Na2Pt(10-10) surface (space group P6_3/mmc, no. 194), thickness t = 16.9 Å; PET-OMat-S (machine-learned potential); specific surface energy 0.52 J/m²
WVO4(010) surface (space group Cmmm, no. 65), thickness t = 10.3 Å; WC (remark: doubtful: it includes the strain energy of another functional's geometry); specific surface energy 0.96 J/m²
chalcopyrite AgInS2(110) surface (space group I-42d, no. 122), thickness t = 6.3 Å; DFT (LDA); specific surface energy 0.56 J/m²
Pb2SSe (space group P4/mmm), (110) surface, 6.1 Å film; MACE-MPA-0 (machine-learned potential); specific surface energy 0.10 J/m²
hcp Tc(0001) surface, thickness t = 17.6 Å; DFT-PBE; specific surface energy 2.19 J/m²
α-quartz GeO2 (space group P3221), (0001) surface, 11.4 Å film; MACE-MPA-0+D3(BJ) (machine-learned potential); specific surface energy 0.76 J/m²
BAlN2(11-20) surface (space group P3m1, no. 156), thickness t = 5.7 Å; PBE+D3(BJ) (remark: doubtful: it includes the strain energy of another functional's geometry); specific surface energy 1.14 J/m²
gamma-Nb4N3(100) surface, thickness t = 6.5 Å; DFT-PBEsol; specific surface energy 1.94 J/m²
MgCuAl2 (space group Cmcm), (010) surface, 9.2 Å film; DFT-r2SCAN (remark: doubtful: it includes the strain energy of another functional's geometry); specific surface energy 1.12 J/m²
Ca2P(10-11) surface (space group R-3m, no. 166), thickness t = 14.2 Å; PET-MAD-S 1.6 (machine-learned potential); specific surface energy 0.67 J/m²
LaFeSi(100) surface (space group P4/nmm, no. 129), thickness t = 10.1 Å; SevenNet-l3i5 (machine-learned potential); specific surface energy 1.04 J/m²
HfCoIrSi2 (space group Cmme), (110) surface, 9.5 Å film; SevenNet-0 (machine-learned potential); specific surface energy 1.58 J/m²